Computed values

## tetragonal TiTaNbCo₉ in P4mm, No. 99, point defect V_Ta×, pure-element reservoirs, 48-atom supercell
r²SCAN results
remark: doubtful: it includes the strain energy of another functional's geometry
formation energy E_f: 0.86 eV

## tetragonal Hf₃ZrMn₂ in P4/mmm, No. 123, point defect V_Hf× (4-fold site), pure-element reservoirs, 24-atom supercell
GGA-PBEsol results
formation energy E_f: 3.35 eV

## cubic cesium hexachloroselenate(IV) in Fm3̄m, No. 225, point defect V_Se×, pure-element reservoirs, 36-atom supercell
GGA-PBEsol results
formation energy E_f: 4.71 eV

## orthorhombic Sc₃Ir₂Cu in Cmmm, No. 65, point defect Heᵢ×, pure-element reservoirs, 24-atom supercell
r²SCAN results
formation energy E_f: 2.50 eV

## ZrTi₂SnSe₈, point defect V_Se× (next to 1 Sn and 2 Ti) in a sheet, pure-element reservoirs, 24-atom supercell
PET-OMat-S (machine-learned potential) results
formation energy E_f: 0.52 eV

## tetragonal Ti₂CuSn in P4/mmm, No. 123, point defect V_Sn×, pure-element reservoirs, 32-atom supercell
HSE results
remark: doubtful: it includes the strain energy of another functional's geometry
formation energy E_f: 3.85 eV

## hexagonal Cu₇Zn₂ in P6̄2m, No. 189, point defect V_Cu× (12-fold site), in the zinc-rich limit, using a cell of 27 atoms
DFT-LDA results
remark: doubtful: it includes the strain energy of another functional's geometry
formation energy E_f: 1.01 eV

## tetragonal MoSi₇C₈ in I4̄m2, No. 119, point defect V_C× (next to 1 Mo and 3 Si), pure-element reservoirs, 32-atom supercell
HSE results
remark: doubtful: it includes the strain energy of another functional's geometry
formation energy E_f: 1.92 eV

## monoclinic Ta₅W₂VC₈ in Cm, No. 8, point defect v_Ta× (site 1 of 5), pure-element reservoirs, 48-atom supercell
r²SCAN+SOC results
formation energy E_f: 3.64 eV

## VPdS2 in P-6m2, neutral Pd vacancy, 36-atom cell, from the pure elements
r²SCAN results
formation energy E_f: 0.97 eV

## tetragonal TiCo₂Al₃ in P4/mmm, No. 123, point defect Ti_Co×, pure-element reservoirs, 24-atom supercell
DFT-LDA results
remark: doubtful: it includes the strain energy of another functional's geometry
formation energy E_f: 1.52 eV

## trigonal Nb₃TiC₂Sn₂ in P3m1, No. 156, point defect Ti_Nb× (site 3 of 3), pure-element reservoirs, 32-atom supercell
r²SCAN results
formation energy E_f: -0.59 eV

## InGaAs2 in I-42m, neutral Ga vacancy (site 2 of 2), 32-atom cell, from the pure elements
GGA-PBEsol results
formation energy E_f: 3.12 eV

## orthorhombic FeCo₅Al₆ in Cmmm, No. 65, point defect Al_Co× (site 3 of 3), pure-element reservoirs, 36-atom supercell
HSE results
remark: doubtful: it includes the strain energy of another functional's geometry
formation energy E_f: 1.78 eV

## TaFe in Pm-3m, neutral Ta vacancy, 32-atom cell, Ta-rich
MACE-MPA-0 (machine-learned potential) results
formation energy E_f: 2.20 eV

## orthorhombic Cs₂AgCuO₄ in Amm2, No. 38, point defect V_Cu×, pure-element reservoirs, 32-atom supercell
MACE-MPA-0 (machine-learned potential) results
formation energy E_f: 3.73 eV

## orthorhombic Sr₅Ge₂Sb in Fmmm, No. 69, point defect Sb_Ge×, pure-element reservoirs, 32-atom supercell
r²SCAN results
formation energy E_f: -0.72 eV

## monoclinic Ga₃AlN₂As₂ in Pm, No. 6, point defect Al_As× (next to 4 Ga), pure-element reservoirs, 32-atom supercell
r²SCAN results
formation energy E_f: -0.05 eV

## CsAuTeSe2 in C2/c, neutral Te vacancy, 30-atom cell, from the pure elements
HSE results
remark: doubtful: it includes the strain energy of another functional's geometry
formation energy E_f: 0.42 eV

## monoclinic Bi₃AsS₃ in P2₁/m, No. 11, point defect Bi_S× (site 2 of 3), pure-element reservoirs, 28-atom supercell
PET-OMat-S (machine-learned potential) results
formation energy E_f: 1.38 eV

## tetragonal La₂Au₄GaSi₃ in P4̄m2, No. 115, point defect V_Au× (site 3 of 3), pure-element reservoirs, 30-atom supercell
optB86b-vdW results
remark: doubtful: it includes the strain energy of another functional's geometry
formation energy E_f: 1.61 eV

## triclinic Pb₇Bi₄Se₁₃ in P1̄, No. 2, point defect V_Se× (site 7 of 7), pure-element reservoirs, 48-atom supercell
r²SCAN results
formation energy E_f: 1.91 eV

## V2Ru3Ir3 in P-6m2, neutral Ir-on-V antisite (site 2 of 2), 24-atom cell, from the pure elements
mBEEF results
remark: doubtful: it includes the strain energy of another functional's geometry
formation energy E_f: 0.55 eV

## triclinic Rb₂AgPS₄ in P1̄, No. 2, point defect V_Rb× (7-fold site), pure-element reservoirs, 32-atom supercell
r²SCAN results
formation energy E_f: 3.63 eV

## monoclinic Hf₃Zr₂C₂N₃ in Cm, No. 8, point defect V_Zr× (next to 3 C and 3 N), pure-element reservoirs, 30-atom supercell
HSE results
remark: doubtful: it includes the strain energy of another functional's geometry
formation energy E_f: 5.35 eV

## orthorhombic Cs₂Te₃ in Immm, No. 71, point defect V_Te× (4-fold site), in the cesium-rich limit, using a cell of 35 atoms
GGA-PBEsol results
formation energy E_f: 0.41 eV

## tetragonal MgPd₄In₃ in I4/mmm, No. 139, point defect V_Mg×, pure-element reservoirs, 32-atom supercell
HSE results
remark: doubtful: it includes the strain energy of another functional's geometry
formation energy E_f: 2.35 eV

## HfSnSe2Te2 in P-3m1, neutral Sn-on-Se antisite, 24-atom cell, from the pure elements
rev-vdW-DF2 results
remark: doubtful: it includes the strain energy of another functional's geometry
formation energy E_f: 1.22 eV

## tetragonal Sc₄RuCo in I422, No. 97, point defect V_Co×, pure-element reservoirs, 24-atom supercell
SevenNet-0 (machine-learned potential) results
formation energy E_f: 0.82 eV

## orthorhombic Sn₄As₃S in Cmmm, No. 65, point defect Bᵢ×, pure-element reservoirs, 32-atom supercell
HSE results
remark: doubtful: it includes the strain energy of another functional's geometry
formation energy E_f: 1.42 eV

## tetragonal La₂Rh₄ZnGa₃ in P4̄m2, No. 115, point defect V_Ga× (4-fold site), pure-element reservoirs, 30-atom supercell
r²SCAN results
remark: doubtful: the cell's symmetry or starting geometry may have kept it from a lower structure
formation energy E_f: 2.33 eV

## triclinic Cd₈S₄SeTe₃ in P1, No. 1, point defect Se_S× (site 3 of 4), pure-element reservoirs, 32-atom supercell
PET-OMat-S+D3(BJ) (machine-learned potential) results
formation energy E_f: 0.19 eV